Calculated properties

LiBiO3 [R-3c] by revTPSS → formation energy per atom -1.20 eV/atom
Ta5VN3 [Cm] by SCAN (remark: doubtful: it includes the strain energy of another functional's geometry) → formation energy per atom -0.97 eV/atom